Simulation summary

HSEsol gives Y2ScInN4 (space group P4/mmm, tetragonal) (+3% (001) biaxial strain) a theoretical band gap of 0.32 eV.
AM05 gives MgNaN (space group Ama2) a density of states N(E) averaged over approximately E_F ± 0.2 eV of 0.263 states/eV per atom.
PET-OMAD-S (machine-learned potential) gives CaZn2GaAl (space group I-4m2, tetragonal) a formation energy from the elements of -0.33 eV per atom.
r2SCAN gives ordered Sn0.5Ge0.25Si0.25 (space group C2, monoclinic) (-1.2% [100] uniaxial strain) a maximum first-shell Si–neighbour separation r_max of 2.605 angstrom and a strain averaged over the two transverse directions of 0.263 %.
N12-SX predicts that WN2 (space group P-6m2, hexagonal) (+1.2% (10-10) biaxial strain) has a theoretical lowest direct band-gap energy E_dir of 2.013 eV.
r2SCAN gives BaSrAgBi (space group F-43m) (at 4 GPa) a unit-cell edge length a of 7.960 angstrom, a density of 7.135 g/cm3, an avg. NN distance r_NN of 3.447 angstrom, a smallest first-neighbour distance of barium of 3.447 angstrom, a maximum first-shell Ba–neighbour separation r_max of 3.447 angstrom and a volume strain ε_V of -9.661 %.
v2-sregTM predicts that CaNi4O8 (space group R-3m, rhombohedral) has a density of states N(E) averaged over approximately E_F ± 0.4 eV of 0.426 states/eV per atom, a degree of spin polarisation around E_F of 26.18 % and a maximum site-projected spin moment of 1.538 μB.
HSEsol predicts that PbAs2Te4 (space group R-3m, rhombohedral) has a theoretical lowest direct band-gap energy E_dir of 0.862 eV.
r2SCAN gives Ti3S4Se2 (space group Cm, monoclinic) (remark: doubtful: it includes the strain energy of another functional's geometry) a formation energy from the elements of -1.45 eV per atom.
r2SCAN gives Mg2CdPd3Zn2 (space group Immm, orthorhombic) a unit-cell edge length a of 3.670 angstrom, a unit-cell edge length b of 4.106 angstrom, a c of 16.59 angstrom, a density of 8.121 g/cm3 and an avg. NN distance r_NN of 2.696 angstrom.
PBEsol predicts that Sr2AuAs (space group R-3m, rhombohedral) has a G_H of 15.96 GPa, an E_Hill of 40.79 GPa, an elastic modulus C11 of 69.70 GPa, an elastic modulus C12 of 21.66 GPa, an elastic modulus C13 of 29.36 GPa and an elastic modulus C33 of 25.94 GPa.
r2SCAN predicts that Sr4Sb2O (space group I4mm, tetragonal) (-2% [001] uniaxial strain) has an ε_s of 25.7.
PBEsol predicts that SrPdH2 (space group R-3m, rhombohedral) has a lowest Γ-point phonon frequency excluding acoustic modes (imaginary reported as negative) of 92.18 cm-1.
PBEsol gives LiAlS2 (space group I-42d, tetragonal) a volume of 19.6 Å³ per atom.
PBEsol predicts that ordered W0.5Mo1.5Ta (space group Cmm2, orthorhombic) has a volume of 16.1 Å³ per atom.
LAK predicts that CsZnP (space group P6_3/mmc, hexagonal) has a hole effective mass (harmonic mean over directions) of 0.254 m_0.